Crystal & Space group & Case & Theory & Remark & Result \\
\hline
skippenite (Bi2Se2Te) & R-3m & Br substituting for Se, 1 in 14 & HSE06+D3(BJ) & doubtful & substitution energy 0.1 eV \\
triclinic BiInRb$_{2}$Br$_{4}$Cl$_{2}$ & P1 & - & PET-MAD-S 1.6 (machine-learned potential) & - & volume 38 Å³ per atom \\